Simulation summary

- CuInO2 [P3m1]: DFT-PBEsol electronic density of states near the Fermi level (within about 0.2 eV) 0.426 states/eV per atom, ⟨vF⟩ 1.955 10⁵ m/s
- ordered In0.25Al0.75P [P3m1], neutral indium vacancy, 32-atom supercell, elemental reference states: DFT-PBE ΔEf 3.5 eV
- TaN, (10-10) film, about 8 Å thick: revPBE electronic density of states near the Fermi level (within about 0.2 eV) 0.366 states/eV per atom
- Na2O [Fm-3m], neutral O vacancy, 48-atom cell, O-rich: r2SCAN+rVV10 ΔEf 5.4 eV
- L11 PtAg [R-3m], neutral Pt-on-Ag antisite, 32-atom cell, Pt-rich: DFT-PBEsol (remark: doubtful) ΔEf 0.2 eV
- InN4ScY2 [R-3m], scandium-site calcium, 1 in every 4 substituted: DFT-PBE (remark: doubtful: it includes the strain energy of another functional's geometry) substitution energy 2.8 eV
- Rb2BrI [P4/mmm], Se substituting for I, 1 in 8: PW91 M_tot per cell 1 Bohr magnetons, maximum spin magnetic moment on a single atom 0.887 Bohr magnetons
- ordered Zr0.5Ti0.5O2(100) slab [I-4m2], 5.8 Å thick film: hybrid DFT (HSE06) E_vac − E_CBM 3.4 eV
- Au5Ba [P6/mmm], neutral carbon at an interstitial site, calculated in a cell of 36 atoms: DFT (r2SCAN) electronic density of states near the Fermi level (within about 0.4 eV) 0.354 states/eV per atom
- NTiW [P31m]: DFT-PBE electronic density of states near the Fermi level (within about 0.4 eV) 0.453 states/eV per atom
- CoNiSi2(001) slab [P2_1], 13.4 Å thick film: DFT (r2SCAN) surface energy per unit area 1.4 J m-2
- TaNbN2 [Pmm2], C substituting for N (next to 4 Nb and 2 Ta), 25% C: DFT (r2SCAN) electronic density of states near the Fermi level (within about 0.4 eV) 0.323 states/eV per atom
- GeN4Si2 [Imma]: GFN1-xTB (tight binding) V/N 9 Å3/atom
- ordered Hf0.5Ti0.5Si2(010) slab [Amm2], 3.6 Å thick film: PET-OMAD-S (machine-learned potential) surface energy per unit area 2.1 J m-2
- BaCoNiO5Sr [Pmmm]: DFT-PBE electronic density of states near the Fermi level (within about 0.4 eV) 0.716 states/eV per atom, spin polarization near the Fermi level -76.72 %, maximum spin magnetic moment on a single atom 2.391 Bohr magnetons
- BiNbO7Y2 [Imma]: DFT-PBE calculated energy gap 2.1 eV